First-principles data

Calculations on the reaction Si-O + HF → Si-F + H-O of one molecule with one Si-O bond in CaMgSi2O6 in non-crystalline form (at one 1.6 Å bond chosen for a low-energy saddle point, where the Si under attack has 4 O neighbours and the leaving O has 1 Si and 2 Ca, its other bonds lying at 94° and 134° to this one) with transition-state theory on r2SCAN+rVV10 (remark: not checked against measurements; a learned potential made the glass; other bonds change too; includes the molecule's move from another atom, where it may react more easily; rough, as the saddle's unstable mode wasn't resolved; the attacked bond doesn't fully break; no tunnelling or back reaction) yield a log₁₀ A (pre-exponential factor A in s⁻¹, with zero-point correction, 25 °C) of 11.9, a log₁₀ A (pre-exponential factor A in s⁻¹, with zero-point correction, 400 °C) of 12.5 and a log₁₀ A (pre-exponential factor A in s⁻¹, with zero-point correction, 900 °C) of 12.7. Calculations on the recoil ejection of I from the surface of H-terminated Si(111) (initially one H per surface Si) with 0.9 H atoms per nm² replaced by I (I recoil perpendicular to and away from the surface, outermost site, 1 I–Si surface bond, cell area 1.15 nm², 0 K) with r2SCAN molecular dynamics (remark: this method missed its lab check on differences between elements' cohesive energies) yield a recoil energy at the ejection threshold of 4.09 eV and a ratio of threshold recoil energy to frozen-atom removal energy of 1.32. Calculations on gaseous SeBr2 (name: selenium dibromide) with G0W0@ωB97X-D3(BJ)//ωB97X-D3(BJ) yield a binding energy of the occupied level numbered 1 from the HOMO, degenerate sets counted once of 9.0 eV, a binding energy of the occupied level numbered 2 from the HOMO, degenerate sets counted once of 10.9 eV, a binding energy of the occupied level numbered 3 from the HOMO, degenerate sets counted once of 11.3 eV, a binding energy of the occupied level numbered 4 from the HOMO, degenerate sets counted once of 12.6 eV, a binding energy of the occupied level numbered 5 from the HOMO, degenerate sets counted once of 13.3 eV and a binding energy of the occupied level numbered 6 from the HOMO, degenerate sets counted once of 14.1 eV. Calculations on hydrogen interstitial defect in a-In-Ti-O, In/Ti = 5/1 (155-atom model no. 2, EF = E_CBM, chemical potential from ½H2) with DFT-HSE06 (remark: a learned potential made the glass; not checked against measurements) yield a ΔEf of the most stable configuration among the sites, q = +1 of -1.31 eV, a ΔEf(q = -1) at the lowest-energy site, with q = -1 limited to the hydride of 0.69 eV and an energy of formation at the most favourable site as a hydroxyl group with two neighbouring trapped electrons (charge -1) of -0.37 eV. Calculations on a single Co adatom on Ta(110) with Cu in a quarter of its top layer with r2SCAN+rVV10 (remark: the adatom is metastable, as it's lower once it enters or rearranges the surface; functionals disagree on its spin; the added element's arrangement is assumed) yield an energy change on exchange with a top-layer atom of -0.561 eV. Calculations on the Sc–B complex (Sc_{Si}–B_{C}) in 4H-silicon carbide (4H polytype, 0 charge state, C site with 4 Si neighbors at 1.88–1.90 Å and Si site with 4 C neighbors at 1.88–1.89 Å) with DFT-r2SCAN (remark: such values missed their lab check) yield a C 1s XPS binding energy shift from the pristine host (initial-state approximation, one atom 2.7 Å away from the defect center) of -0.72 eV, an initial-state C 1s core-level binding-energy shift relative to the perfect crystal (single atom 2.8 Å from the defect center, lower value of the 2 inequivalent sites at that distance) of -0.77 eV, an initial-state C 1s core-level binding energy shift relative to the pristine crystal for an atom 2.8 Å from the defect center (higher value of 2 inequivalent site types at that distance) of -0.71 eV, a C 1s XPS binding energy shift from the pristine host (initial-state approximation, one atom 2.9 Å away from the defect center) of 0.46 eV, an initial-state C 1s core-level binding energy shift relative to the pristine crystal, averaged over 2 atoms at 3.5 Å from the defect center (lower value of 2 inequivalent site types at that distance) of 0.07 eV and an initial-state C 1s core-level binding energy shift relative to the pristine crystal for an atom 3.5 Å from the defect center (higher value of 2 inequivalent site types at that distance) of 0.55 eV. Calculations on GaAs (F-43m) with Hg on 6.25% of the Ga sites (1.4×10²¹ cm⁻³) (periodic array of neutral dopants, at the undoped r2SCAN lattice, no spin-orbit coupling) with TASK on r2SCAN geometries (remark: the same calculation in HSE06 missed its lab check; the mass is rough, as the band is strongly mixed) yield a hole Drude effective mass of 0.442 m_0 and an intraband plasma frequency of 2.07 eV. With DFT-r2SCAN, we obtain for a N-on-O substitution (N_{O}) in cubic scandium oxide (μ_tot(q = +3) = 2 μB, μ_tot(q = +2) = 1 μB) (remark: one charge is never the lowest (negative U); from an extrapolated curve; such values missed their lab check) a Franck–Condon shift dFC in charge state +3, from the geometry of charge state +2 of 1.06 eV and a Huang–Rhys factor in charge state +3, starting from the geometry of charge state +2 of 19. With HSE06 on r2SCAN geometries, we obtain for an O atom (bonded to 4 In; 3.24 Å from the defect) at an O vacancy holding two H (charge 0; as two H on metals; the missing O was bonded to 3 In and 1 Ga; nearest metals Ga at 1.8 Å, In at 2.3 Å, In at 2.4 Å, In at 2.5 Å and In at 3.6 Å) in a-InGaZnO (In:Ga:Zn = 10:1:1) (remark: such values missed their lab check; a learned potential made the glass; includes a lasting rearrangement of the glass; the sign means little, as η is near 1) a ¹⁷O C_Q of -2.78 MHz. Calculations on a near-interface Ga vacancy, SiO2 on the polar faces of Al0.25Ga0.75N (d = 3.9 Å from interface 2 into Al0.25Ga0.75N, (000-1) N-face of Al0.25Ga0.75N abutting SiO2, NN: 4 N) with HISS (remark: one site in one model; shallow levels aren't counted; the defect moves or rebonds away from this site; includes a wider rearrangement of the stack) yield an equilibrium trap charge state with the Fermi level at Ev of Al0.25Ga0.75N of 4 e and a stable charge state for the Fermi level at the Al0.25Ga0.75N conduction band minimum of -3 e. Calculations on the surface reaction SiH3CH3(a) → CH3(a) + SiH3(a) on Si-terminated NbSi2(10-12) with Nb preadsorbed at 16.9 atoms nm⁻² (surface cell area 1.53 nm²) with harmonic transition-state theory on optB88-vdW//rev-vdW-DF2 (remark: the same calculation in rev-vdW-DF2 missed its lab check on clean surfaces' barriers; the surface itself rearranges; the layer rearranges into a lower form than its reference; an adsorbed state may be short-lived; the layer is metastable; only an estimate, as no saddle converged; may be too fast, as any rise to the separated fragments isn't counted) yield a common logarithm of the rate constant of the back reaction in s⁻¹ per site, at 300 °C and unit coverages of 4.9. With DFT-r2SCAN, we obtain for ZrN (Fm-3m) (under a constant hydrostatic pressure of 8 GPa, in tension along [111], other stresses relaxed, stress and strain counted from the hydrostatic state) a length of the most stretched Zr–N bond at 12.5% tensile strain of 2.325 Å, a length of the most stretched Zr–N bond at 15% tensile strain of 2.340 Å, a length of the most stretched Zr–N bond at 17.5% tensile strain of 2.357 Å and a length of the most stretched Zr–N bond at 20% tensile strain of 2.374 Å. With HISS, we obtain for a Si DB (back bonds: 2 Si, 1 O) + Cl near the Al2O3/Si(001) interface (interface 1 (Al2O3 on the upper Si(001) face), 0.6 Å into the Si) (remark: one site in one model; the site was built around H, so may be tight; a lower structure may be missing; not checked against measurements) an energy required to remove the Cl atom to a free neutral atom at fixed defect charge 0 of 3.53 eV, an E_bind (isolated Cl atom reference, EF = E_VBM(Si), > 0 if bound) of 2.86 eV, an Eb vs. free Cl atom (EF at Si midgap, positive if bound) of 3.53 eV and a binding energy relative to an isolated Cl atom with the Fermi level at the Si conduction band minimum (positive = bound) of 3.40 eV. Calculations on an O atom (neighbours Ga at 1.94 Å (which has 3 O), Zn at 2.01 Å (4 O), Ga at 2.03 Å (4 O), Ga at 2.05 Å (5 O); 2.3 Å from the defect) at an O vacancy (charge 0; the missing O was bonded to 3 Ga; nearest metals Ga at 1.5 Å, Ga at 1.6 Å, Ga at 2.1 Å, Ga at 3.6 Å and Ga at 3.7 Å) in amorphous Ga-Zn oxide (Ga:Zn = 5:1) with r2SCAN ΔSCF (remark: not checked against measurements; a learned potential made the glass) yield an O 1s core-level binding energy shift relative to the O average in the defect-free film of -0.07 eV. With DFT-r2SCAN, we obtain for an Pd atom inserted into amorphous Ru50Zr50 (geometry-optimized from the largest cavities, site average) (remark: this method missed its lab check; a learned potential made the glass; single hops understate the barrier to diffusion) an energy barrier of the most facile single hop of 1.13 eV. Calculations on a Mn-on-Ti substitution (Mn_{Ti}) in anatase (titanium dioxide) (μ_tot(q = +1) = 2 μB, μ_tot(q = 0) = 3 μB) with DD-r2SCAN + one-dimensional multiphonon theory with HSE06 coupling (remark: the same atoms are lower as another defect; the spin is unsure; may be a broken-symmetry spin state; the host also self-traps holes; from an extrapolated curve; such values missed their lab check badly, and real capture can be far faster) yield a direct multiphonon-emission cross section for valence-band hole capture at 300 K, q = 0 of 4.3e-15 cm². Calculations on B on N's site next to interstitial H in h-BN (P63/mmc) (at the measured lattice, charge 0, spin 1/2, about Cs symmetry, nucleus: B with 1 H at 1.38 Å, 2 N at 1.43 Å and 1 B at 1.69 Å, 1.69 Å from the atom with the most spin) with DFT-HSE06 (remark: in a test radical the isotropic part was over 25% off the all-electron value) yield a smallest-magnitude ¹¹B A-tensor principal component of 101 MHz, a middle ¹¹B hyperfine tensor eigenvalue (ordered by magnitude) of 101 MHz, a ¹¹B hyperfine tensor eigenvalue of largest magnitude of 162 MHz and a core spin-polarisation contribution to the ¹¹B Fermi contact term of -19.6 MHz. With rev-vdW-DF2, we obtain for cyclo[C(CH2CH3)(SiH)CHCHCHCH] adsorbed on Co/Si-terminated CoSi2(110) a minimum adsorbate–surface Si–Co distance of 2.20 Å, a shortest bond between an Si atom of the adsorbate and an Si atom of the surface of 2.41 Å, a minimum adsorbate–surface C–Si distance of 1.94 Å, a maximum C-C bond length within the adsorbate of 1.56 Å, a C–Si bond distance in the adsorbate of 1.93 Å and a Si–H bond distance in the adsorbate of 1.50 Å. Calculations on an O atom (bonded to 2 In and 2 Zn at 2.03 to 2.44 Å) in amorphous In-Ga-Zn oxide (In:Ga:Zn = 5:1:6) (defect-free, quenched sample 7) with r2SCAN with semicore states (remark: such values missed their lab check; a learned potential made the glass) yield a ¹⁷O C_Q of -2.46 MHz. With B3LYP-D4/C-PCM with no outer waters, we obtain for [Hf(H3SiO4)(OH)2(H2O)3]+ in aqueous media (distorted octahedral, singlet, ligand bound by 1 O, protonated at O ×3; ligand, in any protonation state: silicate) a bond length r(O-H) at the H bearing the most positive charge of 0.972 Å, a zero-point energy of 377.8 kJ mol⁻¹ and a coordination number of Hf of 6. With r2SCAN+rVV10 on r2SCAN geometries, we obtain for an extra Zn atom in borophosphosilicate glass with three B and two P to 14 Si (Fermi level at mid-gap) (remark: not checked against measurements; the glass is a bond-switching model; no lower charge was tried) a most stable charge state of 0.00 e. With DFT-HSE06, we obtain for an N vacancy with 2 F atoms added near the interface between HfO2 and GaN(0001) (Ga-face GaN(0001)/HfO2, interface no. 1, 1.5 Å on the GaN side) (remark: one site in one model; a metastable level; this method missed its lab check) a (0/-1) charge transition level above the VBM of GaN of 2.87 eV. With r2SCAN on PBEsol geometries, we obtain for Ge randomly substituted for Ir in iridium (Ir) (Fm-3m, #225) (N_defects/N_sites = 2.9/100) an approx. Ir share of PDOS(EF) of 100 % and an approx. Ge share of PDOS(EF) of 0.0 %. With rev-vdW-DF2, we obtain for the band of the O-H stretch of hydrogen-bonded OH bonded to Ga and In (one mode per cell) at the reacting site after the step O-ZrCl3* + H2O → O-ZrCl2(OH)* + HCl (earlier: ZrCl4 binds at O-H and loses Cl as HCl) on a-InGaZnO4 with 6.9 surface OH sites per nm² (cell area 1.2 nm²) (remark: not checked against measurements; one small patch, and a learned potential made the glass; other bonds also changed, which the equation doesn't show; the product may have lower forms) an integrated IR absorption intensity per cell, polarised along the surface normal of 13 km/mol.